Calculated properties

compound; case; theory; remark; result
bare Cu(111) surface; ordered monolayer of the amine C6H7N (R-NH2 → RNH2*, R = phenyl), grafting density 5.21 molecules/nm², 2 per simulation cell; BEEF-vdW on rev-vdW-DF2 geometries; "not checked against measurements; not every molecule is bonded to the surface"; reaction energy per molecule (from the uncoated surface and the gas, negative if favourable) -0.41 eV
bare monoclinic HfO2(001); ordered monolayer of the phosphonic acid C8H19O3P (R-PO(OH)2 → RPO3H* + H*, R = octyl, H* on a surface anion), 3.79 molecules per nm², 1 per cell; rev-vdW-DF2; not checked against measurements; "reaction energy per molecule (from the uncoated surface and the gas, negative if favourable) -3.98 eV; reaction energy per area (from the uncoated surface and the gas, negative if favourable) -15.1 eV/nm²"